First-principles data

CaAl2O4 [P21/m], ion: Ca, by: vacancy, directions: 1 by r²SCAN (on a learned potential's structures, which DFT didn't relax again where its forces were small, with any size correction from that potential's own relaxations) → Ca vacancy migration barrier 0.35 eV
Ca3PbS4 [Pmmm] by r²SCAN (on a learned potential's structures, which DFT didn't relax again where its forces were small, with any size correction from that potential's own relaxations) → Ca vacancy migration barrier 1.54 eV
Ca2NH [Fd-3m] by r²SCAN (on a learned potential's structures, which DFT didn't relax again where its forces were small, with any size correction from that potential's own relaxations) → Ca vacancy migration barrier 1.45 eV
CaCoAlO4 [P21/m], ion: Ca, by: vacancy, directions: 1 by r²SCAN (on a learned potential's structures, which DFT didn't relax again where its forces were small, with any size correction from that potential's own relaxations) → Ca vacancy migration barrier 0.43 eV
CaSn2F6 [P-1] by r²SCAN+rVV10 (on a learned potential's structures, which DFT didn't relax again where its forces were small, with any size correction from that potential's own relaxations) → Ca vacancy migration barrier 1.04 eV
Ba2CaF6 [P-3], ion: Ca, by: vacancy, directions: 1 by r²SCAN+rVV10 (on a learned potential's structures, which DFT didn't relax again where its forces were small, with any size correction from that potential's own relaxations) → Ca vacancy migration barrier 0.45 eV
CaCo2O4 [P21/m], ion: Ca, by: vacancy, directions: 1 by PBEsol (on a learned potential's structures, which DFT didn't relax again where its forces were small, with any size correction from that potential's own relaxations) → Ca vacancy migration barrier 0.40 eV